DFT results

r2SCAN gives the (20-23) face of SrBe3O4 in P-62c, no. 190 a surface formation energy of 1.31 J m⁻².
r2SCAN predicts that the (112) face of BaCu2Sb2 in P4/nmm, no. 129 has a work function Φ of 3.79 eV.